Task: estimate the r2SCAN+D3(BJ) result for a neutral selenium vacancy defect (site 1 of 3) in ordered HfSe1.5Te0.5 (#12) (24-atom cell).
Answer: electronic density of states near the Fermi level (within about 0.4 eV) 0.319 states/eV per atom

Q: What does GGA-PBEsol give for TaTiCo5Ru (#25)?
A: The electronic density of states near the Fermi level (within about 0.4 eV) is 1.392 states/eV per atom and the frequency of the highest optical mode at Γ in the computed cell is 275.1 cm⁻¹.

Q: What does HSE06 give for a manganese substitutional on vanadium in spinel FeV2O4 (1 in 8) (remark: doubtful: the run may have ended in a false, metastable or unconverged electronic or spin state)?
A: The electronic density of states near the Fermi level (within about 0.4 eV) is 0.095 states/eV per atom, the near-E_F spin polarization is 100 % and the largest local magnetic moment (spin contribution) is 4.160 Bohr magnetons.

Task: estimate the GGA-PBEsol result for a neutral copper vacancy defect (site 7 of 7) in Cu14AlSn (#38) (48-atom cell).
Answer: electronic density of states near the Fermi level (within about 0.4 eV) 0.308 states/eV per atom

Q: What does GGA-PBEsol give for a neutral silicon vacancy defect (site 2 of 5) in ordered MoGe0.75Si1.25 (#99) (48-atom cell)?
A: The electronic density of states near the Fermi level (within about 0.4 eV) is 0.285 states/eV per atom.

Task: estimate the r2SCAN+SOC result for an arsenic substitutional on germanium in WGe2 (#139) (1 in 18).
Answer: electronic density of states near the Fermi level (within about 0.4 eV) 0.239 states/eV per atom

Q: What does r2SCAN+SOC give for Au substituting for Ag (next to 6 Ag and 6 Al) in NiAg2Al5 (R3m) (1 in 8)?
A: The electronic density of states near the Fermi level (within about 0.4 eV) is 0.403 states/eV per atom.

Q: What does r²SCAN give for a tantalum substitutional on titanium in ZrTiMoCu (#216) (1 in 8)?
A: The electronic density of states near the Fermi level (within about 0.4 eV) is 0.749 states/eV per atom.

Task: estimate the HSE06 result for a copper substitutional on rhodium in La2RhZn3 (#25) (1 in 4).
Answer: electronic density of states near the Fermi level (within about 0.4 eV) 0.626 states/eV per atom

Q: What does HSE06 give for a neutral Si vacancy (site 7 of 7) in Si7C3Ge4 (Cm) (42-atom cell)?
A: The electronic density of states near the Fermi level (within about 0.4 eV) is 0.153 states/eV per atom.

Q: What does r2SCAN+SOC give for a bismuth substitutional on tin (site 1 of 2) in a sheet of Sn3Se4 (1 in 12) (remark: doubtful: the cells may differ in a second way, such as a distortion that only some of them made, so their differences needn't come from the stated change)?
A: The electronic density of states near the Fermi level (within about 0.4 eV) is 0.393 states/eV per atom.

Task: estimate the HSE06 result for a carbon substitutional on nitrogen (site 5 of 7) in In2Ga6N7Sb (#6) (1 in 14).
Answer: electronic density of states near the Fermi level (within about 0.4 eV) 0.059 states/eV per atom